Computed values

Ti₄V₃C₂N₅ (P1̄), neutral titanium vacancy (site 1 of 2), 28-atom supercell by PBEsol → density of states N(E) averaged over approximately EF ± 0.4 eV 0.424 states/eV per atom
(100) TiSiNbGe₃ surface (C2), t_film = 8.6 Å by PBEsol → E_vac − EF 4.37 eV
LaRh₆Se₈ (R3̄), neutral carbon at an interstitial site, 30-atom supercell by HSE12s → density of states N(E) averaged over approximately EF ± 0.4 eV 0.249 states/eV per atom
ordered Ga₀.₈₇₅Al₀.₁₂₅Se₀.₆₂₅S₀.₃₇₅ (P3m1) by r2SCAN+D3(BJ) → cell parameter a 3.688 Å, c-axis length 31.84 Å
(100) LaCuIn₃ surface (I4mm), t_film = 9.0 Å by r2SCAN → E_vac − EF 4.02 eV
KAl₂NbO₆ (C2/c), neutral oxygen vacancy (site 2 of 3), vs. pure elements, 40 atoms/cell by SevenNet-l3i5 (machine-learned potential) → ΔEf 5.17 eV
Pd6CuGa (P4/mmm), neutral C interstitial, 32-atom cell by PBEsol → density of states N(E) averaged over approximately EF ± 0.4 eV 0.842 states/eV per atom
(100) CaHfIr surface (P4/nmm), t_film = 4.5 Å by r2SCAN+SOC (remark: doubtful) → density of states N(E) averaged over approximately EF ± 0.2 eV 0.809 states/eV per atom
AuAsS₄ (P1̄) by LDA → calculated width of the largest electronic gap close to EF 0.930 eV, calculated electronic gap between occupied and empty levels 0.930 eV
Sc3CAs (Cmcm), neutral As interstitial, 30-atom cell, from the pure elements by PBEsol → ΔEf 1.32 eV
calcium digermanide (P3̄m1), hafnium-for-calcium substitution (7-fold site), 1 of 12 replaced by HISS → density of states N(E) averaged over approximately EF ± 0.4 eV 0.225 states/eV per atom
(100) YHOSe surface (P2₁/m), t_film = 5.1 Å by HISS → ionization potential 6.24 eV
FeCo4Ni7 (P-1), (001) surface, 6.0 Å film by r2SCAN+rVV10 (remark: doubtful: it includes the strain energy of another functional's geometry) → surface energy σ 2.58 J m-2
Sr₂ZnO₂I₂ (C2/m), aluminum-for-zinc substitution, 1 of 6 replaced by DD-r2SCANH (remark: doubtful) → calculated width of the largest electronic gap close to EF 2.629 eV
Y₄NbN₅ (I4) by PBEsol → ΔEf -1.70 eV per atom
Zn₇S₃Te₄ (Imm2) by PBEsol → ΔEf -0.53 eV per atom